{"compound": "a-SiN:H with 20 at.% H (Si₄₄N₆₂H₂₆ model)", "system": "reaction Si-N + HBr → Si-Br + H-N of one molecule with one Si-N bond, unreacted host alone, one representative scissile bond (1.74 Å), target Si centre bound to 4 N, leaving-group N bound to 3 Si at 116° and 126° to the scissile bond", "method": "r2SCAN+rVV10", "remark": "the glass is a bond-switching model", "attacked-Si Bader charge [e]": 3.12, "partial charge (Bader) on the leaving N [e]": -2.33}
{"compound": "H-containing amorphous SiBCN (8 at.% H, simulated as Si₂₈B₂₄N₅₄C₈H₁₀)", "system": "reaction Si-C + H2 → Si-H + H-C of one molecule with one Si-C bond, product geometry after breaking one typical 1.9 Å bond that joined the target Si (neighbors: 3 N, 1 C) to the leaving C (neighbors: 2 B, 2 Si, angles to this bond 99°, 107° and 119°)", "method": "r2SCAN+rVV10", "remark": "the glass is a bond-switching model", "attacked-Si Bader charge [e]": 3.00, "partial charge (Bader) on the leaving C [e]": -2.07, "Bader effective charge of the attacking H atom from the molecule [e]": -0.68, "Bader charge q(H) of the transferred atom [e]": 0.06}
{"compound": "porous OSG low-k dielectric (SiCOH) with Si:CH3 = 3:2 (represented by Si₂₇C₁₈O₄₅H₅₄)", "system": "reaction Si-O + NH3 → Si-NH2 + H-O of one molecule with one Si-O bond, encounter complex before reaction at one bond chosen for a low-lying saddle point, originally 1.64 Å long, with target Si attached to 3 O and 1 C and departing O to 2 Si at 131° relative to the bond", "method": "r2SCAN+rVV10", "remark": "the glass is a bond-switching model", "attacked-Si Bader charge [e]": 3.16, "partial charge (Bader) on the leaving O [e]": -1.64, "net Bader charge on the reacting molecule's N [e]": -1.23, "Bader charge q(H) of the transferred atom [e]": 0.40}
{"compound": "Si₂N₂O (amorphous)", "system": "reaction Si-O + HF → Si-F + H-O of one molecule with one Si-O bond, in the transition state, for a 1.64 Å bond chosen as representative, where the Si under attack is bound to 1 O and 3 N and the departing O to 2 Si at 122° to the bond", "method": "r2SCAN+rVV10", "remark": "a learned potential made the glass; other bonds change too; the highest of 2 saddles; the attacked bond doesn't fully break; a higher saddle may lie on the way", "attacked-Si Bader charge [e]": 3.09, "partial charge (Bader) on the leaving O [e]": -1.55, "net Bader charge on the reacting molecule's F [e]": -0.85, "Bader charge q(H) of the transferred atom [e]": 0.66}
{"compound": "a-SiC:H with 42 at.% H (modeled as Si₄₀C₄₄H₆₀)", "system": "reaction Si-CH3 + NH3 → Si-NH2 + CH4 of one molecule with one Si-CH3 bond, at one 1.89 Å bond picked as typical, with the attacked Si bonded to 4 C, and the leaving C to 3 H and 1 Si at angles of 111°, 111° and 112° to the bond, before the molecule comes", "method": "r2SCAN+rVV10", "remark": "the glass is a bond-switching model", "attacked-Si Bader charge [e]": 2.72, "partial charge (Bader) on the leaving C [e]": -0.70}
{"compound": "Si₄O₅N₂ (amorphous)", "system": "reaction Si-O + H2O → Si-OH + H-O of one molecule with one Si-O bond, molecule in place ahead of cleavage of one typical 1.61 Å bond, between the attacked Si center with 3 O and 1 N ligands and a leaving O shared by 2 Si at an angle of 149 degrees", "method": "r2SCAN+rVV10", "remark": "a learned potential made the glass", "attacked-Si Bader charge [e]": 3.23, "partial charge (Bader) on the leaving O [e]": -1.64, "net Bader charge on the reacting molecule's O [e]": -1.30, "Bader charge q(H) of the transferred atom [e]": 0.62}
{"compound": "organosilicate glass (SiCOH) with one methyl group to three Si (modelled as Si30C10O55H30)", "system": "reaction Si-CH3 + HCl → Si-Cl + CH4 of one molecule with one Si-CH3 bond, at one 1.84 Å bond picked for a low product, with the attacked Si bonded to 3 O and 1 C, and the leaving C to 3 H and 1 Si at angles of 111°, 111° and 111° to the bond, at the transition state", "method": "r2SCAN+rVV10", "remark": "the glass is a bond-switching model", "attacked-Si Bader charge [e]": 3.16, "partial charge (Bader) on the leaving C [e]": -0.50, "net Bader charge on the reacting molecule's Cl [e]": -0.69, "Bader charge q(H) of the transferred atom [e]": 0.13}
{"compound": "organosilicate glass (SiCOH) with one methyl group to each Si (modelled as Si22C22O33H66)", "system": "reaction Si-O + NH3 → Si-NH2 + H-O of one molecule with one Si-O bond, at one 1.62 Å bond picked as typical, with the attacked Si bonded to 3 O and 1 C, and the leaving O to 2 Si at an angle of 150° to the bond, in the product", "method": "r2SCAN+rVV10", "remark": "the glass is a bond-switching model", "attacked-Si Bader charge [e]": 3.13, "partial charge (Bader) on the leaving O [e]": -1.48, "net Bader charge on the reacting molecule's N [e]": -1.63, "Bader charge q(H) of the transferred atom [e]": 0.66}
{"compound": "hydrogenated amorphous silicon carbonitride (a-SiCN:H, 21 at.% H, Si₄₆N₃₂C₂₆H₂₈ cell)", "system": "reaction Si-N + NH3 → Si-NH2 + H-N of one molecule with one Si-N bond, at one 1.84 Å bond picked for a low transition state, with the attacked Si bonded to 1 N and 3 C, and the leaving N to 3 Si at angles of 84° and 132° to the bond, at the transition state", "method": "r2SCAN+rVV10", "remark": "the glass is a bond-switching model", "attacked-Si Bader charge [e]": 2.77, "partial charge (Bader) on the leaving N [e]": -2.15, "net Bader charge on the reacting molecule's N [e]": -1.50, "Bader charge q(H) of the transferred atom [e]": 0.50}
{"compound": "amorphous Si₄₀O₇₀ (SiOₓ, x = 1.75)", "system": "reaction Si-Si + HF → Si-F + H-Si of one molecule with one Si-Si bond, at one 2.32 Å bond picked as typical, with the attacked Si bonded to 3 O and 1 Si, and the leaving Si to 2 O and 2 Si at angles of 106°, 106° and 117° to the bond, with the molecule beside it, before it reacts", "method": "r2SCAN+rVV10", "remark": "the glass is a bond-switching model", "attacked-Si Bader charge [e]": 2.38, "partial charge (Bader) on the leaving Si [e]": 1.87, "net Bader charge on the reacting molecule's F [e]": -0.81, "Bader charge q(H) of the transferred atom [e]": 0.76}
{"compound": "hydrogenated amorphous silicon carbonitride (a-SiCN:H, 39 at.% H, Si₃₆N₂₂C₂₈H₅₄ cell)", "system": "reaction Si-C + CH3OH → Si-OCH3 + H-C of one molecule with one Si-C bond, at one 1.92 Å bond picked for a low transition state, with the attacked Si bonded to 2 N and 2 C, and the leaving C to 1 H and 3 Si at angles of 93°, 102° and 146° to the bond, before the molecule comes", "method": "r2SCAN+rVV10", "remark": "the glass is a bond-switching model", "attacked-Si Bader charge [e]": 2.87, "partial charge (Bader) on the leaving C [e]": -2.11}
{"compound": "amorphous SiO2 with one OH group to six Si (modelled as Si36O75H6)", "system": "reaction Si-OH + NH3 → Si-NH2 + H2O of one molecule with one Si-OH bond, at one 1.61 Å bond picked as typical, with the attacked Si bonded to 4 O, and the leaving O to 1 H and 1 Si at an angle of 123° to the bond, with the molecule beside it, before it reacts", "method": "r2SCAN+rVV10", "remark": "the glass is a bond-switching model", "attacked-Si Bader charge [e]": 3.26, "partial charge (Bader) on the leaving O [e]": -1.46, "net Bader charge on the reacting molecule's N [e]": -1.20, "Bader charge q(H) of the transferred atom [e]": 0.40}